Q: What does DFT (PBEsol) give for Cd₄HgSSe₄ (space group R3m) (at a pressure of 4 GPa)?
A: The change in volume is -6.220 %.

Task: estimate the DFT (PBEsol) result for ZrNb₂N₃ (space group C2/m).
Answer: energy of formation -1.47 eV per atom

Task: estimate the PET-OMAD-S (machine-learned potential) result for BaHfAu8Sb4 (space group C2/m) (remark: without LO-TO splitting).
Answer: top optical phonon 145 cm⁻¹

Task: estimate the DFT (PBE) result for WCrO₆ (space group P4/mmm).
Answer: volume 13.1 Å³ per atom